Formula; Space group; Case; Functional; Remark; Result
PbPo; Fm-3m; holes; r2SCAN+SOC; The undoped crystal's own electrons and holes change the coefficient by 10 μV/K or more up to 10¹⁹ per cm³ at 300 K, up to 10²⁰ at 600 K and up to 10²⁰ at 900 K, and the second set's often at heavier doping and lower temperature too. Those values hang on the overlap, and on giving electrons and holes the same relaxation time. r2SCAN can close a real gap. HSE06 gives these bands no gap; "Seebeck coefficient at 900 K and a carrier concentration of 1e+18 cm⁻³ 36 uV/K; Seebeck coefficient at 900 K and a carrier concentration of 1e+19 cm⁻³ 41 uV/K; Seebeck coefficient at 900 K and a carrier concentration of 1e+20 cm⁻³ 86 uV/K; Seebeck coefficient at 900 K and a carrier concentration of 1e+21 cm⁻³ 93 uV/K"
Ag3Ga(PO4)2; C2/m; electrons; r2SCAN+SOC; -; "Seebeck coefficient at 900 K and a carrier concentration of 1e+18 cm⁻³ -551 uV/K; Seebeck coefficient at 900 K and a carrier concentration of 1e+19 cm⁻³ -354 uV/K; Seebeck coefficient at 900 K and a carrier concentration of 1e+20 cm⁻³ -170 uV/K"
BaNiO2; Cmcm; holes; r2SCAN+U+SOC; -; "Seebeck coefficient at 900 K and a carrier concentration of 1e+18 cm⁻³ 778 uV/K; Seebeck coefficient at 900 K and a carrier concentration of 1e+19 cm⁻³ 580 uV/K; Seebeck coefficient at 900 K and a carrier concentration of 1e+20 cm⁻³ 382 uV/K; Seebeck coefficient at 900 K and a carrier concentration of 1e+21 cm⁻³ 186 uV/K"
scandium iodate (Sc(IO3)3); #148; valence-band holes; r2SCAN+SOC; The holes are so heavy that they may hop rather than move in bands, which the calculation assumes; "Seebeck coefficient at 900 K and a carrier concentration of 1e+18 cm⁻³ 849 uV/K; Seebeck coefficient at 900 K and a carrier concentration of 1e+19 cm⁻³ 650 uV/K; Seebeck coefficient at 900 K and a carrier concentration of 1e+20 cm⁻³ 452 uV/K; Seebeck coefficient at 900 K and a carrier concentration of 1e+21 cm⁻³ 253 uV/K"